DFT results

TiPd2Sn in P4/mmm was studied in vdW-DF-cx, where its formation energy per atom equals -0.58 eV per atom. Within DFT-PBEsol, CaCu4P2 in R-3m is found to have an average volume per atom of 14.3 Å^3/atom. Cs2NaAsBr5Cl in I4mm was studied in DFT-PBEsol, where its average volume per atom equals 32.5 Å^3/atom. Within DFT-HSE06, Mg3Mn2FePt6 in Cmmm (remark: not the ground state; doubtful: the run may have ended in a false, metastable or unconverged electronic or spin state) is found to have a DOS within ~0.4 eV of EF of 0.192 states/eV per atom, a spin polarisation in the vicinity of the Fermi level of -10.88 %, a highest spin moment of any atom of 4.376 Bohr magnetons and a formation energy referenced to the P4/mmm phases of MgFePt2 and MgMnPt2 of -5.267 meV/atom.